At the r2SCAN+SOC level, Sn3SeS2 [C2/m] shows a theoretical band gap of 0.17 eV. At the HSE06+D3(BJ) level, HfW3Se7Te [P3m1] shows a theoretical band gap of 0.00 eV.